Calculated properties

InSnBi (I41md, no. 109) by DFT (PBEsol) => bulk modulus B0 36 GPa
La3RhSe2 (C2/m, no. 12), spin-orbit: if heavy by r2SCAN with the coupling to phonons => Sommerfeld constant from r2SCAN with any spin-orbit coupling correction included 13.01 mJ/(mol K²)
gamma-TiAl (P4/mmm), (100) surface by DFT (r2SCAN) => surface energy σ 2.06 J/m²
Y5Ga3 (P63/mcm) by DFT (r2SCAN) => magnetization M 0.11 μ_B/atom
AlB2-type MnB2 (P6/mmm) by DFT (r2SCAN) => imaginary part of the interband dielectric function averaged over 800–2500 nm 38.8, volume-normalized absorption cross-section of a small spherical particle in water, averaged over λ = 700–1350 nm 5.44 μm² per μm³, volume-normalized absorption cross-section of a small spherical particle in water, averaged over λ = 400–700 nm 16.7 μm² per μm³
Sc4P3S (Cmmm, no. 65) by DFT (r2SCAN) => 300 K resistivity of 8-nm-wide square nanowires from r2SCAN, corrected for spin-orbit interaction where applicable 29.0 μΩ·cm, Drude momentum relaxation time of electrons at room temperature in r2SCAN, with any spin-orbit coupling correction included 21.3 fs, ρph(77 K) from Ziman's formula (r2SCAN, with any SOC correction) 1.04 μΩ·cm, Drude plasma frequency from r2SCAN, SOC-corrected where applicable 4.10 eV, (1/ρ)(dρ/dT) of the phonon-limited resistivity at room temperature in r2SCAN with any SOC correction 0.413 % per K, electrical resistivity anisotropy ratio (max/min) 1.02
Y2FeSbO7 (Imma, no. 74), temperature: 300 by hybrid DFT (HSE06) (remark: without scattering by spins) => κph at room temperature along the most thermally conductive direction, from the BTE at the HSE06 level 2.27 W/(m K), direction-averaged LTC in the isotopically pure limit at room temperature (phonon BTE at the HSE06 level) 2.01 W/(m K), a-axis lattice thermal conductivity at room temperature (BTE, HSE06) 1.90 W/(m K), b-axis lattice thermal conductivity at room temperature (HSE06, phonon BTE) 2.27 W/(m K), lattice thermal conductivity along the c axis at room temperature (BTE, HSE06) 1.85 W/(m K)
Sc2V3O8 (C2) by HSE06, on the structure from r2SCAN => ε∞ 5.27
Ag2HgSiTe4 (I-42m, no. 121) by r2SCAN+rVV10 => lattice thermal conductivity along the a axis at room temperature from the Boltzmann transport equation with r2SCAN 0.51 W/(m K), r2SCAN lattice thermal conductivity κL in the b direction at room temperature from the phonon Boltzmann equation 0.51 W/(m K), phonon thermal conductivity along the c axis at room temperature from r2SCAN Boltzmann transport calculations 0.38 W/(m K), r2SCAN BTE mean free path Λ50 at 50% thermal conductivity accumulation at room temperature 15.3 nm, average lattice thermal conductivity κL at room temperature without isotope scattering (Boltzmann transport equation, r2SCAN) 0.47 W/(m K), τ_4ph⁻¹/τ_tot⁻¹ for heat-carrying modes (r2SCAN-BTE, T = 300 K) 37.0 %
MgNi3B (Pm-3m, no. 221) by DFT (r2SCAN) => E_f -0.23 eV per atom
Zr4Os (I4/m, no. 87) by DFT (r2SCAN) => volume per atom 20.9 Å³ per atom
rhombohedral PbNb2O6(0001) surface (R3m, no. 160) by DFT (r2SCAN) (remark: may be polar) => surface energy σ 0.88 J/m²